DFT results

## α-cristobalite SiO2(101) with 4.9 single silanols per nm², band of the O-H stretch of hydrogen-bonded OH bonded to Si (mixed with the O-H stretch of weakly hydrogen-bonded OH bonded to Hf and Si; one mode per cell) at the reacting site after the step O-HfCl3* + Me2NNH2 → O-HfCl2(NHNMe2)* + HCl (earlier: HfCl4 binds at O-H and loses Cl as HCl), 1.6 nm² cell
DFT (PBEsol) results
remark: not checked against measurements; the product may have lower forms; rough, from few k-points
integrated IR absorption intensity per cell, summed over both in-plane polarisations: 1000 km/mol

## bare Mo(110), band of the antisymmetric C-H stretch of CH3 bonded to three Mo (one mode per cell) at the reacting site before the step Me* → CH2* + H* (earlier: Me is adsorbed alone), 1.1 nm² cell
DFT (PBEsol) results
remark: not checked against measurements
IR intensity per cell from the dynamic dipole normal to the surface: 0.0 km/mol

## β-Si3N4(0001) with 6.0 NH2 and 6.0 NH per nm², band of the antisymmetric N-C stretch of CH3 bonded to N (one mode per cell) at the reacting site after the step N-H* + SiMe3(NMe2) → N-SiMe2(NMe2)* + CH4, 1.5 nm² cell
r2SCAN+rVV10 results
remark: not checked against measurements; the product may have lower forms
IR intensity per cell from the dynamic dipole normal to the surface: 4.0 km/mol

## uncovered (111) face of copper, band of the up-and-down vibration of H bonded to three Cu (one mode per cell) at the reacting site after the step EtSH → SEt* + H* (EtSH dissociates at a bond to H), slab model with a cell area of 0.9 nm²
DFT (PBEsol) results
remark: not checked against measurements; the product may have lower forms
IR intensity per cell from the dynamic dipole normal to the surface: 0.3 km/mol

## hydroxylated monoclinic HfO2(-111) slab carrying 2.3 bridging and 2.3 terminal OH groups per square nanometer, band of the antisymmetric stretch of H bonded to Hf and Si (the lower in wavenumber of 2 such; one mode per cell) at the reacting site after the step O-H* + SiH3(NSi2H6) → O-SiH3* + disilazane, slab model with a cell area of 1.3 nm²
rev-vdW-DF2 results
remark: not checked against measurements; the product may have lower forms
IR intensity per cell from the dynamic dipole normal to the surface: 82 km/mol

## 2×1 Si(001) surface (clean except at the reaction site), band of the bend of SnH bonded to three Si (2 modes per cell) at the reacting site before the step Cl* + H* → HCl(g) (at neighbouring atoms of two dimers in one row (Si-Cl and Sn-H)), slab model with a cell area of 2.4 nm²
r2SCAN+rVV10 results
remark: not checked against measurements
IR intensity per cell from the dynamic dipole normal to the surface: 0.2 km/mol

## a-InGaZnO4 with 6.9 surface OH sites per nm², band of the Ga-O stretch of OH bonded to Ga (2 modes per cell) at the reacting site after the step O-HfCl3* + H2O → O-HfCl2(OH)* + HCl (earlier: HfCl4 binds at O-H and loses Cl as HCl), slab model with a cell area of 1.2 nm²
rev-vdW-DF2 results
remark: not checked against measurements; one small patch, and a learned potential made the glass; other bonds also changed, which the equation doesn't show; the product may have lower forms
IR intensity per cell from the dynamic dipole normal to the surface: 16 km/mol

## hydroxylated α-Al2O3(0001) with a bridging OH density of 15.3 nm⁻², band of the bend of OH bonded to Hf (one mode per cell) at the reacting site before the step O-H* + O-Hf(OH)3* → (O)2Hf(OH)2* + H2O (earlier: HfCl4 binds at O-H and loses Cl as HCl, then H2O replaces the grafted group's Cl with OH, releasing HCl (three times)), slab model with a cell area of 1.4 nm²
r2SCAN+rVV10 results
remark: not checked against measurements; less sure, as it couples to atoms that were held
IR intensity per cell from the dynamic dipole normal to the surface: 5.8 km/mol

## Ru(0001) + 1/4 ML O (hcp hollows, 2×2), band of the skeletal bend at N bonded to two C and two Ru (mixed with the rock of CH3 bonded to N; symmetric Ru-N stretch of N bonded to two C and two Ru; the highest in wavenumber of 3 such; one mode per cell) at the reacting site after the step Ti(NMe2)4 → Ti(NMe2)3* + NMe2*, slab model with a cell area of 1.0 nm²
DFT (PBEsol) results
remark: not checked against measurements; the product may have lower forms
IR intensity per cell from the dynamic dipole normal to the surface: 0.1 km/mol